compound	theory	energy change in the hop [eV]
Si⁰→Si¹⁺→O migration step of oxygen at the (111)-oriented Si/SiO2 interface (structural model E, entry no. 21, Si–Si = 2.38 Å, Si–O–Si = 127°) for an applied strain of -1.5% and a total charge of +1	HSE06 (CP2K, on relaxed structures, mesh: 1)	5.26